Computed values

At the DFT (r2SCAN) level, the recoil ejection of HfF from the surface of reconstructed bare m-HfO2 (001), with O swapped for 2 F at 0.9 nm⁻² (outward kick normal to the surface on all of HfF including shared ligands, 5 Hf-O and 1 F-Hf bonds to the surface, Hf 1.20 Å below the highest atom, A = 1.06 nm², T = 0 K) (remark: not checked against measurements) shows a neutral HfF removal energy at frozen geometry of 22.39 eV.